First-principles data

| Crystal | Symmetry | Case | Method | Remark | Result |
|---|---|---|---|---|---|
| 3R-gallium selenide | - | uniaxial strain ∥ [1-100]: +2%, transverse dimensions constant | r2SCAN+D3(BJ) | - | E_strained − E_unstrained 3.092 meV per atom; σ (uniaxial, tension positive) 1.988 GPa |
| AlGaB₂N₄ | No. 160 | P = 6 GPa | PBEsol | without LO-TO splitting | top zone-centre optical mode 1169 cm^-1 |
| Pd₆Cd₃MgSi₂ | No. 160 | - | PET-MAD-S 1.6 (machine-learned potential) | - | isotropic shear modulus μ (Hill approximation) 48.95 GPa; E_Hill 129.8 GPa; maximum phonon frequency at Γ (simulation cell) 410.6 cm^-1; Hill-averaged Poisson ratio 0.326; longitudinal sound speed in the polycrystalline material 4.613 km s⁻¹; transverse sound velocity vt of the polycrystalline aggregate 2.343 km s⁻¹ |
| Pt5In | C2/m | - | HSE06 | - | average DOS within approximately ±0.4 eV of the Fermi level 0.667 states/eV per atom |